Calculated properties

| Formula | Space group | Functional | Remark | Maximum zone-center phonon frequency (no LO-TO splitting) [cm^-1] |
|---|---|---|---|---|
| rhombohedral CuCAsS | #160 | AM05 | without LO-TO splitting | 1308 |